Al2O6ScY (#164), constrained to the YLuAl2O6 lattice by r²SCAN => average electron effective mass 0.42 m₀
ordered W0.75Mo0.25S1.5Se0.5 (#44), under biaxial strain of -2% in the (010) plane by PBE+D3(BJ) (remark: doubtful) => average electron effective mass 0.50 m₀
C3K2La2O12Si (#6) by PBEsol => average electron effective mass 1.01 m₀
CGa2S (#156) by PBE => average electron effective mass 0.15 m₀